| Crystal | Symmetry | Method | Formation enthalpy [eV atom⁻¹] |
|---|---|---|---|
| Al2TeSSe | Cc | PBEsol+D3(BJ) | -0.7 |